compound, space group, functional, DOS near E_F (about ±0.4 eV) [states/eV per atom], spin polarization near E_F [%], largest local magnetic moment (spin contribution) [μ_B], experimental value
NiAs-type CrSb, P63/mmc, r2SCAN, 0.415, 64.39, 3.338, "ordered moment 2.7 μB (for Cr, 298 K, neutron diffraction)"